When distrontium zinc disilicate in P-421m is calculated with DD-r2SCANH, the theoretical widest gap in the density of states around EF is 7.796 eV and the theoretical energy gap between occupied and unoccupied states is 7.796 eV. We ran DFT-PBEsol on Tl2HfCl4I2 in C2/m and found that its formation enthalpy is -1.36 eV atom⁻¹. When Fe_{Al} in magnesium aluminium oxide spinel in Fd-3m (1 in 16) is calculated with PBEsol+SOC, the theoretical energy gap between occupied and unoccupied states is 0.671 eV. We ran HISS on a (11-20) slab of Ga4BP4Sb (about 8 Å thick (on the ordered crystal's own axes), with N for the outermost P) and found that its E_vac − E_VBM is 4.94 eV.